Computed values

gaseous SiF3(NH3), name: amminetrifluorosilicon by r²SCAN-D4//ωB97X-D3(BJ) (remark: not checked against measurements) => VIE 8.24 eV, adiabatic ionization energy (AIE) 5.63 eV, electron affinity (vertical) 0.49 eV, adiabatic EA with the anion optimized to a complex of weakly interacting fragments 1.95 eV, negative-ion vertical detachment energy (ion made up of loosely held fragments) 3.20 eV
gaseous RuMeCl3, name: trichloro(methyl)ruthenium by PBE0-D3(BJ)//ωB97X-D3(BJ) (remark: not checked against measurements; a ground state's spin is unsure) => VIE 9.04 eV, adiabatic ionization energy (AIE) 8.93 eV, electron affinity (vertical) 2.48 eV, adiabatic electron affinity Eea 3.16 eV, anion VDE 3.31 eV
gaseous WOS2, name: oxodisulfidotungsten by PBE0-D3(BJ)//ωB97X-D3(BJ) (remark: not checked against measurements) => VIE 9.30 eV, IE_ad (rearranged cation structure) 9.16 eV, electron affinity (vertical) 3.36 eV, adiabatic electron affinity Eea 3.66 eV, anion VDE 4.34 eV
gaseous IrI(CO)2, name: dicarbonyliodoiridium by CCSD(T)//ωB97X-D3(BJ) (remark: not checked against measurements) => VIE 9.30 eV, adiabatic ionization energy (AIE) 9.00 eV, adiabatic electron affinity Eea 2.24 eV
gaseous BH(OEt), name: ethoxohydridoboron by ωB97M-V//ωB97X-D3(BJ) (remark: not checked against measurements) => VIE 7.70 eV, adiabatic ionization energy (AIE) 6.03 eV, adiabatic electron affinity Eea 0.15 eV, anion VDE 0.45 eV
gaseous SiMe2I2, name: diiododimethylsilane by CCSD(T)//ωB97X-D3(BJ) (remark: not checked against measurements) => VIE 9.21 eV, IE_ad (rearranged cation structure) 8.89 eV, adiabatic electron affinity Eea 0.75 eV, anion VDE 2.11 eV
gaseous TeOBr2, name: dibromooxotellurium by r²SCAN-D4//ωB97X-D3(BJ) (remark: not checked against measurements) => VIE 10.10 eV, adiabatic ionization energy (AIE) 9.94 eV, electron affinity (vertical) 1.23 eV, adiabatic electron affinity Eea 2.89 eV, anion VDE 3.88 eV
gaseous GeEtCl3, name: trichloro(ethyl)germane by r²SCAN-D4//ωB97X-D3(BJ) (remark: not checked against measurements) => VIE 10.43 eV, adiabatic ionization energy (AIE) 9.83 eV, adiabatic electron affinity Eea 1.39 eV, anion VDE 3.05 eV